Computed values

With r²SCAN+U, we obtain for Li2VIO7 (P-1, no. 2) a rigidity modulus of 22 GPa and an E of 57 GPa.